[r2SCAN] C-decorated Σ19 (116)/[1-10] STGB in BCC W, solute coverage 1.62 atoms/nm² (remark: this method missed its lab check): E_seg at the most stable site (reference: most stable site in bulk W, negative = bound) = -2.85 eV